Q: What does LDA give for rhombohedral Ga1 Sb1 Se2 Te1 (R3m, No. 160) (P = 4 GPa) (remark: doubtful: the average over energy may be far from the value at the Fermi level itself, and can even change the other way)?
A: The DOS within ~0.2 eV of EF is 0.279 states/eV per atom.

Task: estimate the PET-MAD-S 1.6 (machine-learned potential) result for Y2ScInN4 (I-4m2).
Answer: volume per atom 13.4 Å³ per atom